Simulation summary

Calculations on Zr3PdPt2Zn3In3 (Imm2) with PBEsol yield a lowest zone-centre optic mode frequency (negative when imaginary) of 34.70 cm⁻¹. With r²SCAN, we obtain for ThSi2-type YSi2 (I41/amd) (+1.5% biaxial strain in the (001) plane, other dimensions held) a lowest zone-centre optic mode frequency (negative when imaginary) of 102.5 cm⁻¹. Calculations on intermetallic Pd3Au (I4/mmm) (at a pressure of 2 GPa) with PBEsol yield a lowest zone-centre optic mode frequency (negative when imaginary) of 131.5 cm⁻¹. Calculations on KIrSe2 (R-3m) with PBEsol yield a lowest zone-centre optic mode frequency (negative when imaginary) of 101.1 cm⁻¹. With r²SCAN, we obtain for InAl3N2As2 (P3m1) a lowest zone-centre optic mode frequency (negative when imaginary) of 52.44 cm⁻¹. With PET-OMat-S (machine-learned potential), we obtain for PdPtGe (F-43m) a lowest zone-centre optic mode frequency (negative when imaginary) of 143.8 cm⁻¹. With PET-MAD-S 1.6 (machine-learned potential), we obtain for francium potassium fluoride (FrKF2) (R-3m) a lowest zone-centre optic mode frequency (negative when imaginary) of 49.41 cm⁻¹. With LDA, we obtain for AsGaIn3Sb3 (R3m) a lowest zone-centre optic mode frequency (negative when imaginary) of 29.62 cm⁻¹. Calculations on lead cadmium tin selenide (Pb2CdSnSe4) (R3m) (-1.6% strain applied along the [0001] axis) with MACE-MPA-0 (machine-learned potential) yield a lowest zone-centre optic mode frequency (negative when imaginary) of 38.64 cm⁻¹. Calculations on BaCuSn3 (I4mm) (-0.5% biaxial strain in the (100) plane) with PBEsol yield a lowest zone-centre optic mode frequency (negative when imaginary) of 66.22 cm⁻¹. Calculations on scandium zirconium germanide (ScZr2Ge6) (P6/mmm) with PBEsol yield a lowest zone-centre optic mode frequency (negative when imaginary) of -93.91 cm⁻¹. Calculations on TiMo3Si2C6 (P3m1) (-0.75% uniaxial strain along [0001]) with PBEsol yield a lowest zone-centre optic mode frequency (negative when imaginary) of 44.75 cm⁻¹. Calculations on zinc tin selenide (Zn4SnSe5) (I4/mmm) with PBEsol yield a lowest zone-centre optic mode frequency (negative when imaginary) of -32.12 cm⁻¹. With r²SCAN, we obtain for BaGeLi2S2Se2 (Fmm2) (at the lattice parameters of Li2PbGeSe2S2) a lowest zone-centre optic mode frequency (negative when imaginary) of 71.22 cm⁻¹. Calculations on intermetallic Pd3Cd2 (I4/mmm) with r²SCAN yield a lowest zone-centre optic mode frequency (negative when imaginary) of 90.88 cm⁻¹. With r²SCAN, we obtain for GeMo2Si7W2 (I4mm) (at a pressure of 1.5 GPa) a lowest zone-centre optic mode frequency (negative when imaginary) of 156.6 cm⁻¹. With PBEsol, we obtain for strontium lead sulfide (SrPb3S4) (R-3m) (-0.5% strain applied along the [1-100] axis) a lowest zone-centre optic mode frequency (negative when imaginary) of 37.46 cm⁻¹. Calculations on H2OSn2 (C2/m) with vdW-DF yield a lowest zone-centre optic mode frequency (negative when imaginary) of 31.14 cm⁻¹. With PET-OMAD-S (machine-learned potential), we obtain for intermetallic CaMgBi (I4/mmm) a lowest zone-centre optic mode frequency (negative when imaginary) of 53.39 cm⁻¹. With PET-OMat-S (machine-learned potential), we obtain for Nb2V4N3 (C2) a lowest zone-centre optic mode frequency (negative when imaginary) of 140.6 cm⁻¹. Calculations on lanthanum gallium nitride (La4Ga2N) (I4/mmm) with HSE06 yield a lowest zone-centre optic mode frequency (negative when imaginary) of -117.6 cm⁻¹. With HSE06, we obtain for intermetallic Hf3Mo (Immm) a lowest zone-centre optic mode frequency (negative when imaginary) of 63.85 cm⁻¹. Calculations on Na2SiTeO6 (R3) with r²SCAN yield a lowest zone-centre optic mode frequency (negative when imaginary) of 194.1 cm⁻¹, a mean electronic dielectric constant ε∞ of 2.975, a direction-averaged n(0) of 1.725 and an optical anisotropy Δn (ne − no) of -0.190. Calculations on intermetallic Ta3Ir5 (Amm2) (at a pressure of 3 GPa) with PET-MAD-S 1.6 (machine-learned potential) yield a lowest zone-centre optic mode frequency (negative when imaginary) of 74.94 cm⁻¹. With r2SCAN+D3(BJ), we obtain for AuH4NS4W (I-4) (at the lattice parameters of AgH4WNS4) a lowest zone-centre optic mode frequency (negative when imaginary) of -176.9 cm⁻¹. Calculations on intermetallic LuRhAu2 (P4/mmm) (at the lattice parameters of ScRhAu2) with PET-OMat-S (machine-learned potential) yield a lowest zone-centre optic mode frequency (negative when imaginary) of 101.5 cm⁻¹. With r²SCAN, we obtain for Ac2Lu2STe5 (Cm) (under biaxial strain of -2.4% in the (010) plane, other dimensions fixed) a lowest zone-centre optic mode frequency (negative when imaginary) of 40.69 cm⁻¹. With r²SCAN, we obtain for β1-AlCu3 (-1% strain applied along the [001] axis) a lowest zone-centre optic mode frequency (negative when imaginary) of 163.8 cm⁻¹. Calculations on barium magnesium tungsten oxide (BaMgW2O8) (I-4m2) with PBEsol yield a lowest zone-centre optic mode frequency (negative when imaginary) of -162.9 cm⁻¹, a mean electronic dielectric constant ε∞ of 3.304, a direction-averaged n(0) of 1.818 and an optical anisotropy Δn (ne − no) of 0.078. Calculations on strontium titanium tin oxide (Sr2TiSnO6) (C2/m) with PBEsol yield a lowest zone-centre optic mode frequency (negative when imaginary) of 60.91 cm⁻¹, a mean electronic dielectric constant ε∞ of 5.013 and a direction-averaged n(0) of 2.239. Calculations on Br5CdClRbY (P1) (under uniaxial strain of +2% in the [001] direction, other dimensions fixed) with r²SCAN yield a lowest zone-centre optic mode frequency (negative when imaginary) of 34.21 cm⁻¹, a mean electronic dielectric constant ε∞ of 2.828 and a direction-averaged n(0) of 1.682. With PBEsol, we obtain for barium lanthanum niobium oxide (Ba2LaNbO6) (I4/m) (-1.6% strain applied along the [100] axis) a lowest zone-centre optic mode frequency (negative when imaginary) of -56.93 cm⁻¹.